According to HSE06, seligmannite CuPbAsS₃ has a calculated least direct gap of 1.68 eV and a calculated band gap with spin-orbit coupling of 1.24 eV. Experimentally, it has a band gap of 1.33 eV (295 K). At the HSE06 level, In₂MgCu₂S₅ (No. 8) shows a calculated least direct gap of 1.29 eV.